{"compound": "amorphous C60H26N7Si7 at 2.591 g/cm³", "method": "r2SCAN+rVV10", "remark": "a learned potential made the glass", "elastic modulus [GPa]": 299.331, "CN_avg": 3.504, "mean nearest-neighbour bond distance [Å]": 1.554, "energy of formation [eV/atom]": 0.199, "pressure (p) [GPa]": 16.838}
{"compound": "glassy silicon-boron-nitrogen (48 at.% Si, 27 at.% B and 25 at.% N, mass density 2.576 g cm⁻³)", "method": "r2SCAN+rVV10", "remark": "a learned potential made the glass", "elastic modulus [GPa]": 169.360, "CN_avg": 3.780, "mean nearest-neighbour bond distance [Å]": 1.940, "energy of formation [eV/atom]": -0.243, "pressure (p) [GPa]": 1.510}
{"compound": "glassy silicon-carbon (18 at.% Si and 82 at.% C, mass density 2.842 g cm⁻³)", "method": "r2SCAN+rVV10", "remark": "a learned potential made the glass", "elastic modulus [GPa]": 343.200, "CN_avg": 3.567, "mean nearest-neighbour bond distance [Å]": 1.660, "energy of formation [eV/atom]": 0.559, "pressure (p) [GPa]": 6.109}
{"compound": "glassy C:H (34 at.% H, mass density 2.279 g cm⁻³)", "method": "r2SCAN+rVV10", "remark": "a learned potential made the glass", "elastic modulus [GPa]": 280.955, "CN_avg": 3.442, "mean nearest-neighbour bond distance [Å]": 1.482, "energy of formation [eV/atom]": 0.248, "pressure (p) [GPa]": 14.236}
{"compound": "glassy B₀.₉₀₂N₀.₀₉₈:H (18 at.% H, mass density 2.446 g cm⁻³)", "method": "r2SCAN+rVV10", "remark": "a learned potential made the glass", "elastic modulus [GPa]": 348.298, "CN_avg": 5.711, "mean nearest-neighbour bond distance [Å]": 1.740, "energy of formation [eV/atom]": 0.040, "pressure (p) [GPa]": 14.245}
{"compound": "glassy silicon-carbon (77 at.% Si and 23 at.% C, mass density 2.157 g cm⁻³)", "method": "r2SCAN+rVV10", "remark": "a learned potential made the glass", "elastic modulus [GPa]": 109.587, "mean nearest-neighbour bond distance [Å]": 2.187, "energy of formation [eV/atom]": 0.346, "pressure (p) [GPa]": -5.382}
{"compound": "amorphous C70H17Si13 at 2.682 g/cm³", "method": "r2SCAN+rVV10", "remark": "a learned potential made the glass", "elastic modulus [GPa]": 306.034, "CN_avg": 3.610, "mean nearest-neighbour bond distance [Å]": 1.637, "energy of formation [eV/atom]": 0.423, "pressure (p) [GPa]": 10.819}
{"compound": "glassy Si₀.₅₉₅N₀.₄₀₅:H (16 at.% H, mass density 2.310 g cm⁻³)", "method": "r2SCAN+rVV10", "remark": "a learned potential made the glass", "elastic modulus [GPa]": 124.244, "CN_avg": 3.571, "mean nearest-neighbour bond distance [Å]": 1.941, "energy of formation [eV/atom]": -0.526, "pressure (p) [GPa]": -1.812}